At the LDA level, polar orthorhombic (Pca21) ZrO$_2$ with La on 12.5% of the cation sites and W on 6.25% of the cation sites (zero stress, one Zr$_{26}$La$_4$W$_2$O$_{64}$ SQS supercell, coherent switching path through the t-phase) (remark: not checked against measurements; the tetragonal structure is distorted) shows a total energy change on polarization reversal with the dopant configuration frozen of -4.4 meV per formula unit and a c-axis spontaneous polarization, half the polarization change on switching of 47.3 μC/cm2. At the HSE06 on r2SCAN geometries level, an O atom (bonded to 4 In at 2.11 to 2.23 Å) in amorphous In2O3 (defect-free, quenched sample 6) (remark: such values missed their lab check; a learned potential made the glass) shows a ¹⁷O NMR quadrupolar coupling parameter C_Q of 2.27 MHz.